Simulation summary

Cr1 O4 Rb2 [P-3m1, No. 164]
functional: r2SCAN+U
remark: the crystal is unstable
reaction energy for O<sub>2</sub> evolution: 4.81 eV per molecule

Cs2 K1 Mn1 O4 [Pmn2<sub>1</sub>, No. 31]
functional: r2SCAN+U
reaction energy for O<sub>2</sub> evolution: 5.60 eV per molecule
mass loss as O<sub>2</sub> in the first decomposition step: 3.4 %

Li2 Na2 O4 Pb1 [C2/m, No. 12]
functional: DFT-r2SCAN
remark: the crystal is unstable
reaction energy for O<sub>2</sub> evolution: 2.92 eV per molecule

Ba2 Eu1 O6 Sb1 [Fm-3m, No. 225]
functional: DFT-r2SCAN
reaction energy for O<sub>2</sub> evolution: 6.54 eV per molecule
mass loss as O<sub>2</sub> in the first decomposition step: 7.4 %